InGaZnO4 in a low-density amorphous state at 4.75 g/cm³, O atom (neighbours Zn at 1.92 Å (which has 4 O), In at 2.00 Å (4 O), In at 2.08 Å (5 O); 2.39 Å from the defect) at an O vacancy (charge +2; the missing O was bonded to 3 In; nearest metals In at 2.4 Å, In at 2.6 Å, In at 2.9 Å, Zn at 3.1 Å and In at 4.0 Å) / HSE06 ΔSCF on r²SCAN geometries (remark: not checked against measurements; a learned potential made the glass; without the cell's charged background, about 0.2 eV higher per unit of positive charge) / oxygen 1s core-level binding energy minus its mean value in the film without defects: 0.48 eV